Computed values

With r²SCAN, against HSE06's band edges, we obtain for C on N's site in Zn2GaPN4 (I-4) a donor energy level below the bottom of the conduction band of 3.20 eV, a defect acceptor level above the valence band edge of 1.56 eV, a depth of the defect's deepest level from the nearer band edge of 1.56 eV, a defect luminescence band maximum of 1.76 eV and a classical barrier for nonradiative carrier capture of 1.36 eV.

Calculations on a (111)-oriented surface of cubic NiAlGe (F-43m, cubic) (spin-paired calculation) with r²SCAN+rVV10 yield a surface energy γ of 1.64 J/m2.